Task: estimate the r2SCAN meta-GGA result for SrW2O7 (P2_1/c).
Answer: theoretical least direct gap 3.67 eV

Task: estimate the r2SCAN meta-GGA result for CuZnGaS3 (P2_1).
Answer: volume 18.9 Å³ per atom

Q: What does r2SCAN meta-GGA give for ScMn (P4/mmm) (remark: the magnetic order is undecided)?
A: The magnetic moment is 0.00 μB per atom.

Task: estimate the r2SCAN+rVV10 result for Al4As2Se3 (Fdd2).
Answer: theoretical band gap 1.92 eV

Task: estimate the r2SCAN meta-GGA result for Mn3PtB (Pm-3m).
Answer: bulk modulus 122 GPa

Task: estimate the r2SCAN meta-GGA result for Na7CaTi8Te16 (P-3m1).
Answer: volume 27.0 Å³ per atom

Q: What does r2SCAN meta-GGA give for Sr2La2O5 (P-3m1)?
A: The density is 5.77 g/cm³, the energy above competing phases is 30 meV/atom and the cohesive energy is 6.19 eV/atom.

Q: What does DD-RSH-CAM with spin-orbit coupling give for needle-like SrHfSe3 (Pnma)?
A: The theoretical excess of the least direct gap over the band gap by DD-RSH-CAM is 0.00 eV.

Task: estimate the spin-polarised G0W0@r2SCAN result for ilmenite-type NiMnO3 (R-3) (start: r²SCAN).
Answer: margin from the conduction edge up to the lowest empty d level by G0W0 from r2SCAN 0.00 eV

Task: estimate the PET-OMat, harmonic, on a structure that the potential relaxed and DFT didn't result for CoZn2In (P-42_1m).
Answer: lowest optical phonon at Γ (negative if imaginary) by a learned potential 52 cm⁻¹, highest phonon at Γ without the LO shift by a learned potential 294 cm⁻¹, lowest phonon among the waves that double the cell (negative if imaginary) by a learned potential 47 cm⁻¹, most imaginary phonon (negative, or 0 if there is none) by a learned potential 0 cm⁻¹, top of the phonon spectrum by a learned potential 294 cm⁻¹ and mean phonon frequency by a learned potential 141 cm⁻¹

Q: What does DFT (PBEsol) give for FeNi2Ge2As (Pnma)?
A: The largest atomic moment is 0.79 μB, the magnetisation is 0.00 T, the size of the spin polarisation at Fermi level is 0.00 % and the lead of parallel spins over the best other order is -11 meV per magnetic atom.

Q: What does r2SCAN+U give for Ni2W2O9 (Cmc21)?
A: The volume is 13.6 Å³ per atom.